Simulation summary

gaseous Y(OH)2, name: dihydroxoyttrium
functional: G0W0@ωB97X-D3(BJ)//ωB97X-D3(BJ)
remark: not checked against measurements
negative of the energy of occupied level 7 relative to vacuum, counted from the highest, degenerate levels grouped: 29.1 eV
negative of the energy of occupied level 8 relative to vacuum, counted from the highest, degenerate levels grouped: 32.9 eV
negative of the energy of occupied level 9 relative to vacuum, counted from the highest, degenerate levels grouped: 33.4 eV